Nb$_3$S$_4$ (P6$_3$/m, hexagonal) by AM05 → density of states N(E) averaged over approximately E$_F$ ± 0.4 eV 0.449 states/eV per atom
Ba2TiSnO6 (Fm-3m), neutral Ti vacancy, 40-atom cell by r²SCAN → mean outward displacement of first-shell atoms from the defect site 0.120 angstrom, displacement d$_{max}$ of the most displaced host atom 0.120 angstrom
TiBa$_2$Se$_4$ (100) (I4/mmm, tetragonal), 12.3 Å thick by r2SCAN+SOC (remark: doubtful: it includes the strain energy of another functional's geometry) → specific surface energy 0.4 J/m²
InSiTe$_3$, 2D sheet by HSE06 → EA 4.2 eV
beta-TeI (C2/m), Bi substituting for Te (5-fold site), 1 in 12 by TM → total magnetization of the cell 0.997 Bohr magnetons, maximum local spin moment 0.249 Bohr magnetons
AuInSn (Cm), Pb substituting for In (site 2 of 4), 1 in 12 by r²SCAN → ΔE$_{sub}$ 0.5 eV
GaAl$_2$Ir$_2$La$_2$ (C2/m, monoclinic) by r²SCAN → compression modulus 104 GPa
Cd7S3SeTe3 (R3m), neutral Te vacancy (site 1 of 3), 42-atom cell, from the pure elements by r2SCAN+D3(BJ) (remark: doubtful: it includes the strain energy of another functional's geometry) → formation energy E$_f$ 2.5 eV
V$_2$HgCdO$_6$ (P1, triclinic) by HSE06+D3(BJ) → m$_e$* 0.47 m_e
SnSiGe2 (P3m1), As substituting for Ge (site 2 of 8), 1 in 24 by r²SCAN → theoretical energy gap between occupied and unoccupied states 0.000 eV
Cd$_2$La$_2$PSbO$_2$ (P4mm, tetragonal), tin substitutional on antimony, site fraction 1/4 by r2SCANh → theoretical energy gap between occupied and unoccupied states 0.000 eV, maximum local spin moment 0.246 Bohr magnetons
Gd$_2$Si$_2$O$_7$ (P2$_1$/c, monoclinic) by HISS → maximum local spin moment 6.926 Bohr magnetons